formula & case & method & remark & log10 of the relative uptake rate on W(110) versus Si3N4 at 150 °C & log10 of the relative uptake rate on W(110) versus Si3N4 at 250 °C & log10 of the relative uptake rate on W(110) versus Si3N4 at 350 °C \\
\hline
bare W(110) versus amorphous Si3N4 with 4.3 NH2 and 4.3 NH per nm² & initial uptake of tetrakis(dimethylamido)hafnium after the inhibitor acetic acid (100 Pa; a layer with a one-molecule gap in each cell wherever it stays), precursor at 10 Pa & transition-state theory on optB88-vdW//r²SCAN+rVV10 (no better than guessing on published processes) & r2SCAN+rVV10 missed its lab check on sticking probabilities; first steps on ideal surfaces, not a film's selectivity; one patch of a glass that a learned potential made; the slab has a lower form; this approach missed its lab check on selectivity; uptake on Si3N4 may be too low; uptake on W(110) is rough & -20.0 & -16.6 & -14.2 \\